An ordered monolayer of the alcohol C12H26O (R-OH → RO* + ½ H2, R = dodecyl) on bare TiN(100) (3.2 molecules per nm², 2 per cell) was studied in rev-vdW-DF2, where its no. of gauche bonds in tails equals 0 per cell, its average number of molecule–surface bonds equals 1 per molecule and its average O(molecule)–Ti(surface) bond distance equals 1.85 Å.